Q: What does r2SCAN meta-GGA give for Ti2Au3Zn3 in R3m?
A: The mean Bader basin volume (Ti) is 10.2 Å³, the mean Bader basin volume (Au) is 21.9 Å³ and the mean Bader basin volume (Zn) is 13.4 Å³.

Q: What does r2SCAN meta-GGA give for Cu2PdSi in I-4m2, #119?
A: The field gradient Vzz (Pd) is 1.01 ×10²¹ V/m², the field gradient's asymmetry (Pd) is 0.00, the quadrupole coupling size (Pd) is 16.2 MHz, the highest NQR line (Pd) is 4.85 MHz, the field gradient Vzz (Si) is -0.60 ×10²¹ V/m² and the field gradient's asymmetry (Si) is 0.00.